Relaxed structures from a DFT study of these cases:
- bulk wurtzite Al0.86B0.14N; ordered alloy with zigzag chains of the rarer cation, stress-free
- bulk fcc Cu; stress-free
- a shorted capacitor of wurtzite Al0.86B0.14N (0001) between Cu(111) electrodes; 8 cation planes thick, ordered alloy with zigzag chains of the rarer cation, fcc Cu strained to fit the film, abrupt single-domain model

They can include metastable forms, forms that only their symmetry keeps from distorting, and reference structures, such as a clean host or a free molecule. Many lattices were held, and may come from another functional. Learned potentials proposed many of the starting structures, and made any amorphous part.

A periodic stack of film and electrode (48 Al, 8 B, 45 Cu and 56 N atoms), relaxed in r2SCAN+rVV10 with its third lattice vector free:
157
Lattice="8.0151 0 0 -4.021 6.9563 0 3.0529 0.7677 29.5755" pbc="T T T"
B -3.958 6.914 0.018
N 4.196 6.943 1.704
N -0.569 2.971 1.828
N 4.518 3.882 1.839
N 1.707 4.924 1.849
N 5.201 0.918 1.854
N 2.213 1.725 1.883
N -1.322 6.039 1.885
B 1.639 0.254 2.361
Al 6.972 1.239 2.358
Al 3.973 2.193 2.397
Al 1.17 3.225 2.402
Al -1.769 4.272 2.398
Al 3.471 5.33 2.362
Al 0.492 6.245 2.396
N 1.511 0.227 4.06
N 7.032 1.122 4.282
N 3.992 2.236 4.279
N 1.197 3.274 4.277
N -1.735 4.208 4.272
N 3.491 5.456 4.284
N 0.49 6.245 4.274
B 4.058 6.916 4.749
Al 5.217 0.917 4.806
Al 2.232 1.825 4.789
Al -0.539 2.89 4.813
Al 4.529 3.949 4.811
Al 1.733 4.976 4.809
Al -1.278 5.938 4.786
N 4.199 6.945 6.468
N 5.218 0.924 6.685
N 2.213 1.708 6.703
N -0.575 2.96 6.688
N 4.503 3.897 6.687
N 1.714 4.936 6.691
N -1.33 6.054 6.7
B 1.646 0.254 7.168
Al 6.986 1.231 7.2
Al 3.974 2.193 7.22
Al 1.178 3.222 7.221
Al 6.242 4.281 7.222
Al 3.473 5.349 7.2
Al 0.488 6.254 7.221
N -2.516 7.184 8.889
N 7.034 1.118 9.113
N 3.99 2.236 9.102
N 1.202 3.275 9.098
N 6.279 4.214 9.098
N 3.49 5.465 9.113
N 0.484 6.249 9.098
Al 5.215 0.919 9.632
Al 2.231 1.827 9.618
Al 7.477 2.893 9.63
Al 4.526 3.952 9.63
Al 1.729 4.979 9.63
Al -1.282 5.941 9.618
B 4.057 6.918 9.584
N 4.196 6.945 11.299
N 5.217 0.926 11.508
N 2.213 1.714 11.536
N 7.438 2.959 11.504
N 4.5 3.899 11.506
N 1.712 4.938 11.51
N -1.328 6.051 11.535
Al 6.98 1.236 12.027
Al 3.981 2.198 12.046
Al 1.168 3.233 12.047
Al 6.237 4.269 12.045
Al 3.468 5.343 12.03
Al 0.497 6.256 12.049
B -2.379 7.211 11.994
N -2.522 7.183 13.691
N 7.022 1.122 13.942
N 4.002 2.242 13.929
N 1.189 3.289 13.926
N 6.271 4.195 13.922
N 3.48 5.459 13.947
N 0.493 6.249 13.928
Al 2.241 1.853 14.383
Al -1.27 5.915 14.387
B 4.025 6.917 14.368
Al 5.206 0.916 14.501
Al 7.474 2.893 14.502
Al 4.528 3.95 14.503
Al 1.722 4.978 14.505
N 4.207 6.96 16.08
N 2.208 1.673 16.316
N -1.363 6.073 16.32
N 5.214 0.903 16.383
N 7.434 2.987 16.384
N 4.481 3.886 16.387
N 1.697 4.926 16.398
B 5.68 7.22 16.365
Al 6.982 1.258 16.964
Al 3.979 2.167 17.026
Al 1.183 3.197 17.017
Al 6.203 4.289 17.028
Al 3.459 5.367 16.955
Al 0.463 6.238 17.023
Cu 1.659 4.889 19.164
Cu 3.072 7.09 19.206
Cu 8.275 2.491 19.259
Cu 2.892 2.59 19.253
Cu 5.669 2.592 19.252
Cu 4.432 4.874 19.258
Cu 7.096 4.97 19.259
Cu 5.674 7.187 19.287
Cu 0.324 7.314 19.292
Cu 6.962 1.713 21.215
Cu 1.627 1.76 21.237
Cu 4.292 1.882 21.232
Cu 0.369 4.061 21.209
Cu 5.754 4.123 21.236
Cu 3.004 4.168 21.21
Cu 1.648 6.411 21.209
Cu 4.368 6.397 21.257
Cu -0.979 6.454 21.252
Cu 2.994 1.037 23.188
Cu 5.592 1.036 23.167
Cu 8.318 1.005 23.206
Cu 1.713 3.304 23.162
Cu 7.047 3.295 23.193
Cu 4.346 3.432 23.192
Cu 0.341 5.588 23.179
Cu 3 5.711 23.196
Cu 5.743 5.664 23.217
Cu 5.626 2.585 25.15
Cu 1.74 4.797 25.104
Cu 0.232 7.09 25.136
Cu 3.073 2.53 25.168
Cu 8.425 2.528 25.178
Cu 7.038 4.79 25.229
Cu 4.39 5.017 25.17
Cu 5.655 7.233 25.181
Cu 2.854 7.31 25.167
Cu 1.577 6.243 27.038
Cu 4.431 1.526 27.1
Cu 7.021 2.039 27.13
Cu 3.165 4.119 27.06
Cu 8.554 4.058 27.139
Cu 4.133 6.703 27.098
Cu 9.849 1.815 27.168
Cu 5.584 4.096 27.168
Cu 6.796 6.333 27.171
N 4.265 4.055 28.907
N 1.323 4.975 28.907
N 4.555 0.996 28.994
N 7.051 3.003 28.958
N 3.548 7.008 28.984
N 10.091 1.871 29.138
N 6.562 6.239 29.138
Al 8.273 1.676 29.538
Al 5.29 2.615 29.539
Al 2.522 3.652 29.515
Al 7.59 4.724 29.525
Al 4.796 5.744 29.528
Al 1.795 6.693 29.55
